DFT results

Compound, Functional, Remark, Bader charge of the F atom (charge -2) [e]
"F at the S site of monolayer SnS in its puckered, phosphorene-type phase (free-standing)", hybrid DFT (HSE06), "such sites, shapes and spins missed their lab check", -0.85